Simulation summary

RPA@r2SCAN gives tetragonal SrPt3B [P4mm] a formation energy of -0.62 eV per atom. rSCAN gives TaNbCo4 [P-3m1] (remark: doubtful: it includes the strain energy of another functional's geometry) a formation energy of -0.09 eV per atom. PET-OMat-S (machine-learned potential) predicts that hexagonal CaPt5 [P6/mmm] has a formation energy of -0.54 eV per atom. rev-vdW-DF2 gives rhombohedral CO2 [R-3c] a formation energy of -1.37 eV per atom. r²SCAN predicts that trigonal ordered Hg0.25Mg0.75S0.75Te0.25 [P3m1] has a formation energy of -1.10 eV per atom. GGA-PBEsol predicts that SnGeSi6 [P1] has a formation energy of 0.06 eV per atom. MACE-MPA-0 (machine-learned potential) predicts that cubic Cd3PbTe4 [Pm-3m] has a formation energy of -0.32 eV per atom. HSE predicts that trigonal ZnGeSe [P3m1] has a formation energy of 0.00 eV per atom. MACE-MPA-0 (machine-learned potential) gives cubic BaSrSnBiO6 [F-43m] a formation energy of -2.11 eV per atom. MACE-MPA-0 (machine-learned potential) predicts that cubic VRe2 [Fd-3m] has a formation energy of 0.20 eV per atom. RPA@r2SCAN gives rhombohedral RbRhS2 [R-3m] (remark: doubtful: it includes the strain energy of another functional's geometry) a formation energy of -0.94 eV per atom. PET-OMat-S (machine-learned potential) gives orthorhombic Y5Ga3N8 [C222] a formation energy of -1.00 eV per atom. PET-OMAD-S (machine-learned potential) gives rhombohedral ordered Sn0.5Ge0.5Se [R-3m] a formation energy of -0.34 eV per atom. r²SCAN predicts that orthorhombic Cu2ZnGeTe4 [Aem2] has a formation energy of -0.19 eV per atom. GGA-PBEsol gives cubic Rb3FeH6 [Fm-3m] a formation energy of -0.15 eV per atom. PBEsol+D3 predicts that rhombohedral ordered Mg0.5Hg0.5S0.75Se0.25 [R3m] (remark: doubtful: it includes the strain energy of another functional's geometry) has a formation energy of -0.83 eV per atom. LDA gives rhombohedral Sb3AsSe3 [R-3m] (remark: doubtful: it includes the strain energy of another functional's geometry) a formation energy of -0.20 eV per atom. BLYP gives high-pressure orthorhombic FeP4 a formation energy of -0.22 eV per atom. OFR2 predicts that orthorhombic TiNbRu2Co2 [Imm2] (remark: doubtful: it includes the strain energy of another functional's geometry) has a formation energy of -0.17 eV per atom. r²SCAN predicts that tetragonal In2GaBAs4 [I-42m] has a formation energy of -0.19 eV per atom. r²SCAN gives monoclinic Zr3Ru2Si4 [C2/m] a formation energy of -0.88 eV per atom. HSE predicts that monoclinic KLiZn3O4 [Cm] has a formation energy of -1.59 eV per atom. PET-OMat-S+D3(BJ) (machine-learned potential) predicts that LiHg2GaSe4 [I-4] has a formation energy of -0.53 eV per atom. LDA gives tetragonal Ru4Co5 [I4/mmm] (remark: doubtful: it includes the strain energy of another functional's geometry) a formation energy of 0.20 eV per atom.